First-principles data

monoclinic Hg2Zn2STe3 in Cm, monoclinic, (010) face, 10.8 Å film
functional: DFT-PBEsol
surface energy: 0.2 J/m2